First-principles data

With DFT (PBEsol), we obtain for hexagonal Re (space group P63/mmc) (in tension along [0001], other stresses relaxed) (remark: not checked against measurements; in r2SCAN the structure is unstable, or nearly so, even before it's strained; earlier instabilities weren't tested) an engineering tensile strain at peak stress of 20 %.

With transition-state theory on RPBE with r2SCAN+rVV10's prefactor, we obtain for a lone Mn adatom on 3% biaxially compressed Ir(111) (remark: not checked against measurements) a surface-diffusion hop rate per path, lowest-barrier direction, 25 °C of 8.1e+09 s⁻¹, a surface-diffusion hop rate per path, lowest-barrier direction, 100 °C of 2.5e+10 s⁻¹ and a surface-diffusion hop rate per path, lowest-barrier direction, 250 °C of 9.2e+10 s⁻¹.

Calculations on a K interstitial defect in w-InN (with chemical potentials relative to the elements of -1.32 eV for K) with r2SCAN with HSE06 band edges + a hydrogenic model with r2SCAN's band mass (remark: an unsure finite-size correction; a lower state may be missing; not checked against measurements) yield a formation energy (charge 0, Fermi level at VBM) of 4.45 eV.

With DFT (r2SCAN), we obtain for the 13 O atoms (those within 4 Å of the defect) at an O vacancy holding one H (charge -1; as H on metal; the missing O was bonded to 1 In, 2 Ga and 1 Zn; nearest metals Zn at 1.9 Å, Ga at 1.9 Å, In at 2.5 Å, Ga at 2.9 Å and Ga at 3.1 Å) in InGaZnO4 in the amorphous phase (remark: not checked against measurements; a learned potential made the glass; it may ionize in a larger cell; metals trap two of the electrons, and in HSE06 such forms are almost never as stable as charge +1; includes a lasting rearrangement of the glass; without the cell's charged background, about 0.2 eV higher per unit of positive charge) a mean initial-state ΔEB(O 1s) relative to the same atoms with no defect of -0.03 eV.

With RPBE on r2SCAN geometries, we obtain for Y replacing Nb in trigonal NNb2 (space group P-31m) (rich limits set by the pure elements or spontaneous vacancies, ignoring other compounds) (remark: not checked against measurements) an Y impurity formation energy in the Nb-rich limit, referenced to bulk Y of 0.55 eV and an Y impurity formation energy in the N-rich limit, referenced to bulk Y of -0.67 eV.

With r2SCAN+rVV10, we obtain for the reaction Ga-N-H* + TiCl4 → Ga-N-TiCl3* + HCl (next cycle's ligand exchange; following N-H* + GaMe3 → N-GaMe2* + CH4 and then N-GaMe2* + NH3 → N-GaMe(NH2)* + CH4 and then N-GaMe(NH2)* + NH3 → N-Ga(NH2)2* + CH4; the grafted Ga is bonded to one N and one NH2 of the surface) on β-phase Si3N4(0001) at coverages of 6.0 NH2 nm⁻² and 6.0 NH nm⁻² (1.50 nm² cell) a difference in surface-normal dipole per cell, reacted surface without any gaseous product minus the step's starting surface (positive towards the vacuum) of -1.02 e Å.

With r2SCAN+rVV10 on rescaled rev-vdW-DF2 geometries, we obtain for outward diffusion of N at the Ru(10-10) surface (the most weakly bound atom of an adsorbed layer of 10.1 N atoms/nm² (7 per cell), with the others left on the surface, from its most stable site up to 2.15 Å deep to that on the surface) (remark: not checked against measurements; metastable, as a structure with another adatom moved lies lower; the saddle leads to a state with another adatom moved) an Ea (overall, without ZPE) of 0.38 eV.

Calculations on the aqueous cleavage of the Ti-O bond of Ti(OH)F2-OTi(OH)3 (a cluster model of TiO2) by F⁻ (3 further explicit waters, etchant at 1 mol/L, a path on which the metal first binds the new group) with PBE0-D3(BJ)/SMD//B3LYP-D4 (remark: this method missed its lab check; no saddle was found, so a constrained structure stands in for it; includes the metal's uptake of water; the metal may hold too few waters; forms with a further bridge, which can be much lower, were left out) yield a TS3 free energy vs. free reactants (Ti-O bond rupture, 25 °C) of -4.4 kJ/mol.